LDA gives rhombohedral HfSe6VZr (space group R3) (remark: doubtful: it includes the strain energy of another functional's geometry) an enthalpy of mixing ΔH_mix from the R-3 end members Zr2VSe6 and Hf2VSe6 of 0.048 meV/atom.